Formula & Space group & Case & Functional & Remark & Density of states within about 0.2 eV of the Fermi level [states/eV per atom] \\
\hline
Pt3 Zn1 & - & slab cut parallel to the (111) plane, thickness: approx. 9 Å & PBEsol & - & 0.959 \\
Mo3 Se4 & R-3m, #166 & nanosheet, 1-layer-thick film & LDA & - & 0.580 \\
C3 Hf1 Ta2 & I4/mmm, #139 & (001) surface plane, d_slab = 6.7 Å & rev-vdW-DF2 & doubtful & 0.235 \\
fluorite-type CoSi2 & Fm-3m & (111) surface, 12.4 Å film & PBE & - & 0.532 \\